First-principles data

| Crystal | System | Theory | Remark | Shortest bond length O-La [Å] | Longest bond length O-La [Å] |
|---|---|---|---|---|---|
| (0001) face of hexagonal-phase La<sub>2</sub>O<sub>3</sub> after hydroxylation, with OH at an areal density of 10.0 nm⁻² | surface O atom (bonded to 5 La; 3.4 Å below the adsorbate-free surface's top heavy atom) beside the adsorbed product of the step O-H* + O-AlMe2* → (O)2AlMe* + CH4 (earlier: AlMe3 monomer binds at O-H and loses Me as CH4), adsorbed at an areal density of 0.83/nm² | r2SCAN+rVV10 | one of several forms of this termination; the surface is metastable, as it has a lower form; the product may have lower forms | 2.42 | 2.95 |